Computed values

HSE06 run on CuSiSO2 (Pmc21, No. 26), at 4 GPa finished: largest local spin magnetic moment μ_spin = 0.547 Bohr magnetons